First-principles data

La2Si [Cmcm]
functional: optB88-vdW
density of states within about 0.2 eV of the Fermi level: 0.964 states/eV per atom

Sc2SbSe [R3m], cell parameters taken from Sc2SbTe
functional: HISS
density of states within about 0.2 eV of the Fermi level: 0.657 states/eV per atom
mean Fermi velocity: 3.017 10⁵ m/s

GaInMo2O6 [Pm]
functional: GGA-PBEsol
density of states within about 0.2 eV of the Fermi level: 0.340 states/eV per atom
largest spin moment on one atom: 1.298 μB

TiMoSi3C5 [P3m1], +2% biaxial strain in the (0001) plane, other dimensions held
functional: vdW-DF3-opt2
density of states within about 0.2 eV of the Fermi level: 0.340 states/eV per atom
energy relative to the unstrained cell: 13.31 meV/atom
mean in-plane stress, positive in tension: 9.100 GPa

AlTi4GeN2 [P-6m2]
functional: SOGGA11
density of states within about 0.2 eV of the Fermi level: 0.506 states/eV per atom

W8Hg [I4/mmm]
functional: HSE06
density of states within about 0.2 eV of the Fermi level: 0.546 states/eV per atom

MoSbBi [I4/mmm], at 1 GPa
functional: vdW-DF-cx
density of states within about 0.2 eV of the Fermi level: 0.581 states/eV per atom

Pt8Mo [I4/mmm]
functional: r²SCAN
density of states within about 0.2 eV of the Fermi level: 0.960 states/eV per atom

Cu2Sc3Mg3 [P-62m]
functional: r²SCAN
density of states within about 0.2 eV of the Fermi level: 0.885 states/eV per atom

MoNbSi4 [C2/m], at p = 4.5 GPa
functional: optB88-vdW
density of states within about 0.2 eV of the Fermi level: 0.273 states/eV per atom

RuTiCN [I-4m2]
functional: HSE06
density of states within about 0.2 eV of the Fermi level: 0.350 states/eV per atom

Pt5SiAs [P4/mmm], cell parameters taken from Ni5SiAs
functional: r²SCAN
density of states within about 0.2 eV of the Fermi level: 0.326 states/eV per atom